DFT results

When SiH₂(ads) → SiH(ads) + H(ads) on the Ru(101̄1) surface is calculated with optB88-vdW//rev-vdW-DF2 (remark: the same calculation in rev-vdW-DF2 missed its lab check), the activation barrier relative to the adsorbed reactant is 0.04 eV.
When the elementary step CpH* → (Cp)* + H* over Mo(321) is calculated with rev-vdW-DF2 (remark: this method missed its lab check), the activation barrier relative to the adsorbed reactant is 0.32 eV and the apparent activation barrier, referenced to the gas-phase reactant is -2.29 eV.
We ran optB88-vdW//rev-vdW-DF2 on CH₃C(ads) → CH₂C(ads) + H(ads) on the Rh(111) surface (remark: the same calculation in rev-vdW-DF2 missed its lab check) and found that its activation barrier relative to the adsorbed reactant is 0.96 eV.
When the reaction OH* → H* + O* on Ir(111) precovered with 5.8 O per nm² (1.03 nm² cell) is calculated with r²SCAN+rVV10//rev-vdW-DF2 (remark: the same calculation in rev-vdW-DF2 missed its lab check on clean surfaces' barriers; the barrier may be too high, as the path starts above the reactants' lowest state), the activation barrier relative to the adsorbed reactant is 1.49 eV, the reverse reaction barrier with respect to separately adsorbed products is 1.41 eV and the ΔE_TS relative to the clean surface (gas-phase reference for both) is 0.46 eV.
When the reaction MoO2I2* → MoO2I* + I* on Si-terminated hexagonal MoSi2(10-11) is calculated with optB88-vdW//rev-vdW-DF2 (remark: the same calculation in rev-vdW-DF2 missed its lab check; it probably has a faster way to split), the activation barrier relative to the adsorbed reactant is 0.04 eV and the apparent activation barrier, referenced to the gas-phase reactant is -3.56 eV.